Experiment gives In0.5Ga0.5P (alloy, F-43m) a band gap of 1.9 eV (298 K, direct, random alloy (disordered Ga/In)). According to DFT (LDA), ordered In₀.₅Ga₀.₅P in Cm (remark: doubtful: the result may owe much to the strain of another method's geometry) has a computed Eg (direct) of 0.801 eV.

According to DFT (LDA), a (112̄0)-oriented surface of SrHfSb₂ in R3̄m (d_slab = 8.4 Å) (remark: doubtful: the gap is so narrow that the bands may be crossed or inverted) has a computed Eg (direct) of 0.127 eV.